Simulation summary

DFT (PBEsol) run on BaSr3Sb2O (I4mm, #107) finished: min. optical phonon freq. at Γ (imag. as negative) = 58.28 1/cm
PET-MAD-S 1.6 (machine-learned potential) run on MgCu2In2S5 (Cm, #8) finished: min. optical phonon freq. at Γ (imag. as negative) = 44.69 1/cm
SevenNet-0 (machine-learned potential) run on Au3Cu2 (Immm) (remark: doubtful: it relaxed to a cell whose proportions differ from the given one's by over 8%) finished: min. optical phonon freq. at Γ (imag. as negative) = 46.34 1/cm
DFT (PBEsol) run on Ti2MoCu (Fm-3m, #225) finished: min. optical phonon freq. at Γ (imag. as negative) = 185.2 1/cm
SevenNet-l3i5 (machine-learned potential) run on Sc5BiTe4 (Immm, #71) finished: min. optical phonon freq. at Γ (imag. as negative) = -76.77 1/cm
EAM (force field) run on FeCo5Ni2 (I4/mmm) finished: min. optical phonon freq. at Γ (imag. as negative) = 146.2 1/cm
SevenNet-l3i5 (machine-learned potential) run on Co3Ni (I4/mmm, #139) finished: min. optical phonon freq. at Γ (imag. as negative) = 156.0 1/cm
PET-MAD-S 1.6 (machine-learned potential) run on BaSn2Te3 (Pmc2_1, #26) finished: min. optical phonon freq. at Γ (imag. as negative) = 20.04 1/cm
MACE-MPA-0+D3(BJ) (machine-learned potential) run on LiNbO3-type MgTiO3 (R3c, #161) finished: min. optical phonon freq. at Γ (imag. as negative) = 234.1 1/cm
DFT (PBEsol) run on Hg2ZnS3 (Cmc2_1, #36) finished: min. optical phonon freq. at Γ (imag. as negative) = 28.62 1/cm
DFT-LDA run on SrCaPtAu (F-43m, #216) finished: min. optical phonon freq. at Γ (imag. as negative) = 68.95 1/cm
DFT (PBEsol) run on BaAg2InSe4 (I-42m, #121) finished: min. optical phonon freq. at Γ (imag. as negative) = 20.86 1/cm
PET-MAD-S 1.6 (machine-learned potential) run on Zr3RhPd2Al3 (P-62m, #189) (remark: doubtful: it relaxed to a cell whose proportions differ from the given one's by over 8%) finished: min. optical phonon freq. at Γ (imag. as negative) = 108.7 1/cm
DFT (PBEsol) run on Pt3B2 (R-3c, #167) finished: min. optical phonon freq. at Γ (imag. as negative) = 83.46 1/cm
DFT (PBEsol) run on VGaO3 (P6_3/mmc, #194) finished: min. optical phonon freq. at Γ (imag. as negative) = 100.1 1/cm
DFT (PBEsol) run on MnFe4Co (P3m1, #156) finished: min. optical phonon freq. at Γ (imag. as negative) = 108.9 1/cm
DFT (PBEsol) run on Ca8PtIn2 (C2/m) finished: min. optical phonon freq. at Γ (imag. as negative) = 38.14 1/cm
EAM (force field) run on Co3PtPd (R3m, #160) finished: min. optical phonon freq. at Γ (imag. as negative) = 55.29 1/cm
PET-OMat-S (machine-learned potential) run on Ga5P3Sb2 (Imm2, #44) finished: min. optical phonon freq. at Γ (imag. as negative) = 48.71 1/cm
DFT (PBEsol) run on VW2Cr3 (P4/mmm, #123) finished: min. optical phonon freq. at Γ (imag. as negative) = 94.23 1/cm
DFT (PBEsol) run on Ti6Bi2P (P-62m) finished: min. optical phonon freq. at Γ (imag. as negative) = 82.53 1/cm
DFT (PBEsol) run on RbKPt2O4 (Amm2, #38) finished: min. optical phonon freq. at Γ (imag. as negative) = 65.11 1/cm
PET-OMat-S (machine-learned potential) run on Hf2Co2In (P4/mbm) finished: min. optical phonon freq. at Γ (imag. as negative) = 55.69 1/cm
PET-OMat-S (machine-learned potential) run on RbCrSe2 (R-3m, #166) finished: min. optical phonon freq. at Γ (imag. as negative) = 69.26 1/cm